First-principles data

[r2SCAN+rVV10] bare Mo(110) surface, surface Mo atom (bonded to H and 10 Mo, and to 2 C and Ru of the adsorbate; 0.3 Å above the adsorbate-free surface's top heavy atom) beside intact adsorbed RuCpEt(CO)2, at a coverage of 0.89/nm²: bonded Mo–H distance = 1.93 Å, d_min(Mo–Mo) = 2.65 Å, longest Mo–Mo bond length = 3.30 Å, smallest r(Mo–C) to the adsorbed species = 2.38 Å, d_max(Mo–C) to the adsorbate = 2.47 Å, Mo(surface)-Ru(adsorbate) bond distance = 2.73 Å